## HfAl2Mn3 (space group P4/mmm, no. 123), strained +5.4% in shear between [100] and [001]
LDA results
mean density of states in a window of roughly ±0.2 eV centred on EF: 1.272 states/eV per atom
spin polarization near EF: -49.50 %
maximum local spin moment: 2.125 μ_B

## MgZn2SeTe2 (space group Imm2), +6.75% shear strain between [100] and [010]
HSE06 results
calculated direct gap Eg,dir: 2.460 eV

## Mo4MgGeC2 (space group P-6m2, no. 187)
PET-MAD-S 1.6 (machine-learned potential) results
ΔEf: -0.03 eV per atom

## Ca2PdPt3 (space group R-3m, no. 166)
PET-OMat-S (machine-learned potential) results
bulk elastic modulus: 117 GPa

## AlLaCu (space group P4/nmm, no. 129)
HSE06 results
elastic stiffness coefficient c33: 33.84 GPa
elastic stiffness coefficient c44: 16.60 GPa
Hill-averaged Poisson ratio: 0.252

## ZrMoNbN3 (space group P3m1)
optB88-vdW results
mean density of states in a window of roughly ±0.2 eV centred on EF: 0.520 states/eV per atom

## Sr2TiAlO6 (space group Fm-3m, no. 225)
MACE-MPA-0 (machine-learned potential) results
ΔEf: -3.03 eV per atom

## AlSb (space group F-43m, no. 216), [111] axis strained by -3%, remaining dimensions unchanged
r²SCAN results
calculated energy gap: 1.22 eV
experiment: unstrained AlSb (F-43m): band gap 1.6 eV (300 K)

## Pt3Te4Se2 (space group R3, no. 146)
r²SCAN+D3(BJ) results
density: 9.872 g/cm^3
average nearest-neighbor distance: 2.621 Å
unit-cell edge length a: 6.832 Å
cell length c: 15.65 Å
mean nearest-neighbour (NN) distance of selenium for a coordination number of 3: 2.585 Å
mean nearest-neighbour (NN) distance of tellurium for a coordination number of 3: 2.669 Å

## PdInSb (space group P4/nmm, no. 129)
PBEsol results
mean density of states in a window of roughly ±0.2 eV centred on EF: 0.424 states/eV per atom
ħω_p (directional average): 5.750 eV
in-plane Drude plasma frequency: 6.254 eV
orientation-averaged ρλ product: 12.42 10⁻¹⁶ Ω m²
basal-plane ρλ: 10.58 10⁻¹⁶ Ω m²
ρλ along the c-axis: 19.05 10⁻¹⁶ Ω m²

## wurtzite AlN (space group P63mc)
AFQMC results
cohesive energy (E_coh): 5.851 eV per atom
experiment: cohesive energy 5.76 eV per atom (heats of formation)

## IrIn2 (space group P4/mmm, no. 123)
optB88-vdW results
mean density of states in a window of roughly ±0.2 eV centred on EF: 0.286 states/eV per atom
average vF: 8.056 10⁵ m/s